An O atom (bonded to 1 Ga and 2 Zn; 3.57 Å from the defect) at interstitial H (charge -1; as a hydroxyl; nearest metals Ga at 2.4 Å, Zn at 2.5 Å, Ga at 2.6 Å, Zn at 2.6 Å and Zn at 3.0 Å) in low-density a-InGaZnO4 (ρ = 5.24 g/cm³) was studied in r²SCAN (remark: such values missed their lab check; a learned potential made the glass; metals trap two of the electrons, and in HSE06 such forms are almost never as stable as charge +1; includes a lasting rearrangement of the glass; the sign means little, as η is near 1), where its nuclear quadrupole coupling constant C_Q of ¹⁷O equals 4.45 MHz and its quadrupolar asymmetry equals 0.97.